First-principles data

PBE0@PBE predicts that the (111) face of Na2Te in Fm-3m (8.2-Å-thick slab) has a calculated lowest direct band-gap energy E_dir of 3.737 eV. DFT-LDA predicts that the (110) face of AlSb in F-43m (19.5-Å-thick slab) has an electron affinity of 4.4 eV. In experiments on it, the electron affinity is 3.65 eV (single crystal, (110) face, photoelectric threshold minus gap).